{"formula": "Hf3ZrN4", "sg": "P63/mmc", "xc": "r²SCAN", "mean Bader charge (Hf) [e]": 2.08, "mean Bader charge (Zr) [e]": 1.67, "mean Bader charge (N) [e]": -1.98}
{"formula": "thallium titanium chloride TlTi2Cl6", "sg": "C2/m", "xc": "r²SCAN+U+rVV10", "sizes of spin moments (with spin-orbit coupling, Ti) [μB]": 1.19, "net spin moment (with spin-orbit coupling) [μB per formula unit]": 3.00}
{"formula": "intermetallic LaMg3Rh4", "sg": "P4/mmm", "xc": "r²SCAN", "field gradient Vzz (La) [×10²¹ V/m²]": 0.78, "field gradient's asymmetry (La)": 0.00, "quadrupole coupling size (La) [MHz]": 3.86, "highest NQR line (La) [MHz]": 0.828, "field gradient Vzz (Rh) [×10²¹ V/m²]": -4.37, "field gradient's asymmetry (Rh)": 0.56}
{"formula": "rubidium bismuth neptunium telluride Rb4BiNp3Te8", "sg": "R-3m", "xc": "r²SCAN+rVV10", "computed band gap with spin-orbit coupling [eV]": 0.47}
{"formula": "La2FeSn4", "sg": "Amm2", "xc": "r²SCAN", "electrons per atom (filled shells, La 5d)": 2.2, "band centre from the Fermi level (filled shells, La 5d) [eV]": -2.13, "electrons per atom (filled shells, La 4f)": 0.1, "band centre from the Fermi level (filled shells, La 4f) [eV]": -1.38, "electrons per atom (filled shells, Fe 3d)": 6.7, "band centre from the Fermi level (filled shells, Fe 3d) [eV]": -2.80}
{"formula": "SrCa2", "sg": "P4/nmm", "xc": "r²SCAN", "plasma frequency [eV]": 3.46, "rms Fermi velocity [×10⁵ m/s]": 4.36, "resistivity times mean free path [×10⁻¹⁶ Ω m²]": 19.9, "lowest plasma frequency [eV]": 3.29, "highest plasma frequency [eV]": 3.55, "resistivity times mean free path along best axis [×10⁻¹⁶ Ω m²]": 19.2}
{"formula": "cobalt manganese sulfide Co4MnS8", "sg": "C2/m", "xc": "HSE", "computed band gap [eV]": 0.00}
{"formula": "cesium magnesium uranium selenide CsMgUSe3", "sg": "P2_1/m", "xc": "r²SCAN+rVV10", "sizes of spin moments (with spin-orbit coupling, U) [μB]": 2.53, "net spin moment (with spin-orbit coupling) [μB per formula unit]": 2.89}
{"formula": "Ba2IrTaO6", "sg": "Fm-3m", "xc": "r²SCAN", "energy of formation [eV per atom]": -2.67}
{"formula": "SrAu3", "sg": "Pnma", "xc": "r²SCAN", "interband ε2 (0.5 eV)": 73, "interband ε2 (0.75 eV)": 35, "interband ε2 (1 eV)": 22, "interband ε2 (1.25 eV)": 16, "interband ε2 (1.5 eV)": 15, "interband ε2 (2 eV)": 11}
{"formula": "yttrium magnesium sulfide Y2MgS3", "sg": "I4/mmm", "xc": "r²SCAN", "electrons per atom (filled shells, Y 4d)": 2.2, "electrons per atom (filled shells, S 3p)": 4.9, "band centre from the Fermi level (filled shells, S 3p) [eV]": -5.16}
{"formula": "intermetallic Ta8Tc", "sg": "I4/mmm", "xc": "r²SCAN", "permittivity at 633 nm (ε1)": 1.6, "permittivity at 633 nm (ε2)": 16}
{"formula": "CaGeBr4", "sg": "C2/m", "xc": "r²SCAN", "r2SCAN gap without the coupling [eV]": 2.88}
{"formula": "protactinium neptunium oxide PaNpO6", "sg": "I4/mmm", "xc": "r²SCAN + SOC", "valence spin splitting [meV]": 0.00, "valence spin splitting coefficient α [eV Å]": 0.00, "conduction spin splitting [meV]": 0.00, "conduction spin splitting coefficient α [eV Å]": 0.00}
{"formula": "half-Heusler SnPtMn", "xc": "r²SCAN", "elastic constant (C11) [GPa]": 151, "elastic constant (C12) [GPa]": 97.2, "elastic constant (C44) [GPa]": 33.5}
{"formula": "perovskite RhCaO3", "xc": "r²SCAN", "energy of formation [eV per atom]": -1.89}
{"formula": "calcium palladium oxide Ca4PdO6", "sg": "R-3c", "xc": "r²SCAN", "r2SCAN gap without the coupling [eV]": 2.25}
{"formula": "Rh5GeSi2", "sg": "Pbam", "xc": "r²SCAN", "plasma frequency [eV]": 2.69, "rms Fermi velocity [×10⁵ m/s]": 2.62, "resistivity times mean free path [×10⁻¹⁶ Ω m²]": 19.6, "lowest plasma frequency [eV]": 2.12, "highest plasma frequency [eV]": 2.96, "resistivity times mean free path along best axis [×10⁻¹⁶ Ω m²]": 16.4}
{"formula": "intermetallic Mn3ZnGa2", "sg": "P4/mmm", "xc": "r²SCAN", "bulk modulus [GPa]": 90}
{"formula": "C11H21AuCl4N2", "sg": "Cmc2_1", "xc": "r²SCAN+rVV10", "mean Bader basin volume (N) [Å³]": 10.5, "mean Bader basin volume (H) [Å³]": 6.7, "mean Bader basin volume (Au) [Å³]": 22.1, "mean Bader basin volume (C) [Å³]": 8.9, "mean Bader basin volume (Cl) [Å³]": 30.5}
{"formula": "strontium calcium copper oxide Sr3CaCu2O6", "sg": "Cm", "xc": "HSE", "computed least direct gap [eV]": 3.33}
{"formula": "intermetallic VPt6Au", "sg": "P4/mmm", "xc": "r²SCAN", "states at the Fermi level [per eV per atom]": 1.05}
{"formula": "KBe2BO3F2", "sg": "R32", "xc": "r²SCAN", "electron mass (in the ab plane) [m_e]": 0.64, "electron mass (along c) [m_e]": 0.51}
{"formula": "NpNF", "sg": "Pmmn", "xc": "r²SCAN", "site moments (Np) [μB]": 2.63, "site moments (N) [μB]": -0.15}
{"formula": "Ruddlesden–Popper Sn2Ba3O7", "case": "119Sn Mössbauer spectrum", "xc": "r²SCAN", "isomer shift against CaSnO3 or SnO2 (Sn) [mm/s]": 0.12, "quadrupole splitting (Sn) [mm/s]": 0.43, "field gradient Vzz (Sn) [×10²¹ V/m²]": -5.18, "field gradient's asymmetry (Sn)": 0.00}
{"formula": "scandium aluminum nitride ScAl7N8", "sg": "Cm", "xc": "r²SCAN", "bulk over shear modulus": 1.82, "longitudinal sound speed [km/s]": 10.2, "transverse sound speed [km/s]": 5.74, "mean sound speed [km/s]": 6.39, "Debye temperature [K]": 859, "minimum lattice thermal conductivity [W/(m K)]": 2.5}
{"formula": "Na3Ga(PO4)2", "sg": "P-1", "xc": "r²SCAN", "hole mass (at 11° from [101]) [m_e]": 37}
{"formula": "intermetallic Co2Pd9Au", "sg": "P4/mmm", "xc": "r²SCAN", "plasma frequency [eV]": 5.56, "rms Fermi velocity [×10⁵ m/s]": 4.38, "resistivity times mean free path [×10⁻¹⁶ Ω m²]": 9.01, "lowest plasma frequency [eV]": 4.94, "highest plasma frequency [eV]": 5.84, "resistivity times mean free path along best axis [×10⁻¹⁶ Ω m²]": 7.83}
{"formula": "rubidium nickel phosphide Rb2NiP2", "sg": "Cmcm", "xc": "r²SCAN+rVV10", "electron mass (along a) [m_e]": 0.66, "electron mass (along c) [m_e]": 1.4, "electron mass (along b) [m_e]": 2.0}
{"formula": "C10H15Br2N3Zn", "sg": "P-1", "xc": "r²SCAN+rVV10 shifted to the HSE06 gap", "onset of direct absorption at 1 per μm [eV]": 3.67, "computed onset above band gap [eV]": 0.09, "onset of direct absorption at 10 per μm [eV]": 3.95, "direct absorption at 589 nm [per μm]": 0.00, "efficiency of an ideal solar cell 0.5 μm thick by direct absorption [%]": 0.6}
{"formula": "KPuP2O8", "sg": "C2/m", "xc": "r²SCAN", "site moments (Pu) [μB]": 2.81}
{"formula": "intermetallic CaPtSn4", "sg": "P2_1/m", "xc": "r²SCAN", "energy of formation [eV per atom]": -0.41}